DFT results

Formula  Symmetry  Method  Energy of formation [eV/atom]
CuRh5Al9  R3  SOGGA11  -0.9